Calculated properties

Pb₃TiZr₂O₉ (Cmmm) / DFT (PBEsol) / average volume per atom: 13.6 Å3/atom
Pb₅Zr₃Ti₂O₁₅ (Cm), [100] axis strained uniaxially by -1% / r²SCAN+rVV10 / calculated min. direct gap: 3.138 eV
SnSi₅ (P2₁/m), +1% (001) biaxial strain / r²SCAN+rVV10 / average electron effective mass: 0.30 m_e
FeCo₂Pd₄ (R3̄m) / EAM (force field) / elastic constant C44: 52.21 GPa
BaAl2TiO6 (R32) / DFT (r2SCAN) / calculated min. direct gap: 1.898 eV
GaSe, sheet / PBE+D3 / E_vac − E_VBM: 5.76 eV
TaMo₅N₆ (C2/m), at 4 GPa / DFT (PBE) / average volume per atom: 10.1 Å3/atom
Y₂O₃ (P2₁/m) / DFT (PBEsol) / density: 5.584 g cm⁻³ / average nearest-neighbour interatomic distance: 2.241 Å / cell parameter a: 9.033 Å / lattice parameter b: 3.363 Å / unit-cell parameter c: 9.218 Å / interaxial angle β in the conventional cell: 106.4 deg; vs experiment: Y2O3 (cubic, Ia-3): density = 5.03 g/cm³ (theoretical density)
WTi₃O₈ (C222) / PW91 / maximum atom-resolved spin moment: 0.391 μB
W₄MoN₅ (Amm2) / CHGNet 0.3.0 (machine-learned potential) / average volume per atom: 10.4 Å3/atom
33R-SiC (R3m) / GFN1-xTB (tight binding) / directionally averaged hole effective mass (harmonic mean): 0.933 m_e; vs experiment: SiC (α, hexagonal, P63mc): hole mass = 1 m_e
Si₄Ge₃Sn (Pm), -1% (001) biaxial strain / PET-OMat-S (machine-learned potential) / average volume per atom: 23.0 Å3/atom